Simulation summary

r2SCAN+rVV10 on rescaled rev-vdW-DF2 geometries predicts that subsurface interstitial O under the Al-terminated Al3Ta(110) surface (1.4 O atoms/nm², most stable site up to 2.15 Å deep) (remark: the same calculation in rev-vdW-DF2 missed its lab check on pure metals) has an absorption energy (μ_O = E(H$_2$O) − E(H$_2$), gas-phase references, exothermic negative) of 0.53 eV and an energy referenced to oxygen adsorbed on the surface of 2.19 eV. rev-vdW-DF2 gives Ir(111) with subsurface interstitial P (1.7 P atoms/nm², most stable site 2.15 to 4.3 Å deep) (remark: this method missed its lab check on pure metals; a host atom moved far off its site) an absorption energy of P relative to PH$_3$(g) − 3/2 H$_2$(g) (negative = exothermic) of 2.54 eV and an energy referenced to phosphorus adsorbed on the surface of 4.93 eV. BEEF-vdW on rescaled rev-vdW-DF2 geometries gives interstitial Cl in the subsurface of Al/Ir-terminated IrAl(110) (2.0 Cl atoms/nm², most stable site 2.15 to 4.3 Å deep) (remark: the same calculation in rev-vdW-DF2 missed its lab check on pure metals; a whole plane shifted sideways, so it may depend on the slab's size) an absorption energy of chlorine with respect to gaseous HCl minus half a molecule of H$_2$ (negative values are exothermic) of 7.95 eV and an energy referenced to chlorine adsorbed on the surface of 8.76 eV. BEEF-vdW on rescaled rev-vdW-DF2 geometries predicts that subsurface phosphorus occupying an interstitial position in Si-terminated CoSi$_2$(111) (2.0 P atoms/nm², most stable site 2.58 to 5.16 Å deep) (remark: the same calculation in rev-vdW-DF2 missed its lab check on pure metals; the thin clean slab is slightly more stable with its upper planes slid; metastable, as a structure with a displaced host atom lies over 1 eV lower) has an absorption energy of P relative to PH$_3$(g) − 3/2 H$_2$(g) (negative = exothermic) of 2.54 eV and an energy referenced to phosphorus adsorbed on the surface of 3.08 eV.